- Ruddlesden-Popper Sr4Ti3O10 with 2 K for Sr and 2 Ta for Ti in 2 formula units, lowest arrangement found, stress-free, space group C2, the ideal Ruddlesden-Popper cell's axes a ≤ b, single domain at 0 K and fixed strain: LDA (remark: the same calculation in r2SCAN+rVV10 missed its lab check; the Ruddlesden-Popper cell can't hold tilts that may lower it; the cell is polar, so this may be a frozen ferroelectric's response) mean static permittivity 79.5, static permittivity along a 109, static permittivity along b 110, static permittivity along c 19.4
- Ga-V co-doped m-ZrO2 (P21/c), 3.12 cat% Ga and 3.12 cat% V, stress-free, Zr30GaVO64 SQS supercell, one configuration: r²SCAN mean static permittivity (at fixed strain) 21.1, lowest principal static permittivity (at fixed strain) 17.2, middle principal static permittivity (at fixed strain) 21.9, highest principal static permittivity (at fixed strain) 24.2
- La/Mo co-doped tetragonal ZrO2 (P42/nmc) with 12.5% La and 6.25% Mo on the cation sites, stress-free, Zr26La4Mo2O64 SQS supercell, one configuration: HSE06 (remark: the same calculation in r2SCAN+rVV10 missed its lab check; the tetragonal cell is distorted, and is tetragonal only on average) mean static permittivity (at fixed strain) 34.3, lowest principal static permittivity (at fixed strain) 22.5, middle principal static permittivity (at fixed strain) 38.0, highest principal static permittivity (at fixed strain) 42.4
- perovskite BaTiO3 with 1 Nd for Ba and 1 Al for Ti in 8 formula units, one quasi-random cell, stress-free, space group R3m, pseudocubic axes a ≤ b ≤ c, single domain at 0 K and fixed strain: PBEsol (remark: the same calculation in r2SCAN+rVV10 missed its lab check; the cell is polar, so this may be a frozen ferroelectric's response) mean static permittivity 101, static permittivity along a 101, static permittivity along b 101, static permittivity along c 101
- rock-salt SrO with 8 Ba for Sr in 16 formula units, one quasi-random cell, stress-free, space group P1, pseudocubic axes a ≤ b ≤ c, single domain at 0 K and fixed strain: LDA (remark: the same calculation in r2SCAN+rVV10 missed its lab check; a very soft mode makes the permittivity uncertain along one axis; the cell is polar, so this may be a frozen ferroelectric's response) mean static permittivity 63.6, static permittivity along a 51.8, static permittivity along b 54.0, static permittivity along c 84.8
- rutile TiO2 with 1 Sr for Ti and 1 O vacancy in 12 formula units, lowest arrangement found, stress-free, space group P1, the ideal rutile cell's axes a ≤ b, single domain at 0 K and fixed strain: PBEsol (remark: the same calculation in r2SCAN+rVV10 missed its lab check; the rutile cell is probably only metastable; the rutile cell is partly reconstructed; the rutile cell can't hold a distortion that may lower it; the cell is polar, so this may be a frozen ferroelectric's response; undoped rutile TiO2 comes out much too soft) mean static permittivity 64.0, static permittivity along a 59.1, static permittivity along b 67.9, static permittivity along c 65.0
- Al-doped monoclinic ZrO2 (P21/c) with 12.5% of the cation sites substituted, charge-compensating vacancies on 3.12% of the O sites and the dopants clustered on neighbouring sites, fully relaxed Zr28Al4O62 supercell: r2SCAN+rVV10 mean static permittivity (at fixed strain) 18.8, lowest principal static permittivity (at fixed strain) 16.3, middle principal static permittivity (at fixed strain) 18.6, highest principal static permittivity (at fixed strain) 21.5
- Si-Ti co-doped m-ZrO2 (P21/c), 3.12 cat% Si and 3.12 cat% Ti, stress-free, Zr30SiTiO64 SQS supercell, one configuration: PBEsol mean static permittivity (at fixed strain) 20.9, lowest principal static permittivity (at fixed strain) 17.1, middle principal static permittivity (at fixed strain) 21.4, highest principal static permittivity (at fixed strain) 24.2
- P42/nmc-phase Hf0.5Zr0.5O2 whose cation sites are 12.5% Gd and whose anion sites are 6.25% F, stress-free, Hf14Zr14Gd4O60F4 SQS supercell, one configuration: r²SCAN (remark: the same calculation in r2SCAN+rVV10 missed its lab check; the tetragonal cell is distorted, and is tetragonal only on average) mean static permittivity (at fixed strain) 43.6, lowest principal static permittivity (at fixed strain) 21.2, middle principal static permittivity (at fixed strain) 48.5, highest principal static permittivity (at fixed strain) 61.2
- monoclinic (P21/c) Hf0.5Zr0.5O2 with Sr on 3.12% of the cation sites, compensating vacancies on 1.56% of the O sites and uncompensated vacancies on 1.56% of the O sites, stress-free, one quasi-random Zr16Hf15SrO62 cell: HSE06 (remark: not checked against measurements) mean static permittivity (at fixed strain) 18.4, mean optical permittivity 4.50, lowest principal static permittivity (at fixed strain) 15.5, middle principal static permittivity (at fixed strain) 19.1, highest principal static permittivity (at fixed strain) 20.5
- monoclinic (P21/c) ZrO2 with Y on 6.25% of the cation sites and Mo on 3.12% of the cation sites, stress-free, one quasi-random Zr29Y2MoO64 cell: PBEsol mean static permittivity (at fixed strain) 21.4, lowest principal static permittivity (at fixed strain) 17.2, middle principal static permittivity (at fixed strain) 22.3, highest principal static permittivity (at fixed strain) 24.7
- cation-codoped polar orthorhombic Hf0.5Zr0.5O2 containing Ba (6.25% of cation sites) and W (6.25% of cation sites), stress-free, Hf14Zr14Ba2W2O64 SQS supercell, one configuration: HSE06 mean static permittivity (at fixed strain) 30.7, static permittivity along the long axis a (at fixed strain) 22.6, static permittivity along b (at fixed strain) 35.0, static permittivity along the polar axis c (at fixed strain) 34.5
- polar orthorhombic (space group No. 29) HfO2 co-substituted with Y (6.25% of cation sites) and Ce (3.12% of cation sites) plus compensating O-site vacancies (1.56% of O sites), stress-free, Hf29Y2CeO63 SQS supercell, one configuration: r²SCAN mean static permittivity (at fixed strain) 22.4, static permittivity along the long axis a (at fixed strain) 19.8, static permittivity along b (at fixed strain) 23.7, static permittivity along the polar axis c (at fixed strain) 23.5
- monoclinic (P21/c) ZrO2 with S on 1.56% of the anion sites, stress-free, Zr32O63S cell: LDA mean static permittivity (at fixed strain) 20.3, lowest principal static permittivity (at fixed strain) 16.5, middle principal static permittivity (at fixed strain) 21.0, highest principal static permittivity (at fixed strain) 23.4
- (001) superlattice composed of the perovskites CaTiO3 and CaZrO3, superlattice of 1 and 1 alternating cation planes, stress-free, P21, pseudocubic a ≤ b, clamped single domain at 0 K: LDA (remark: the same calculation in r2SCAN+rVV10 missed its lab check; the cell is polar, so this may be a frozen ferroelectric's response; r2SCAN+rVV10 overestimates undoped CaTiO3's permittivity) mean static permittivity 63.2, static permittivity normal to the layers 45.3, static permittivity along a 92.8, static permittivity along b 51.7, static permittivity along c 45.3
- TiO2 in the rutile structure with Ti partially replaced by Dy and Ta (1 and 1, respectively, in 16 formula units), most stable arrangement identified, unstressed, Cm (No. 8), ideal rutile frame with a ≤ b, mechanically clamped monodomain at 0 K: LDA (remark: the same calculation in r2SCAN+rVV10 missed its lab check; the rutile cell can't hold a distortion that may lower it; a very soft mode makes the permittivity uncertain along one axis; functionals disagree on how polar it is; the cell is polar, so this may be a frozen ferroelectric's response; undoped rutile TiO2 comes out much too soft) mean static permittivity 700, static permittivity along a 338, static permittivity along b 338, static permittivity along c 1420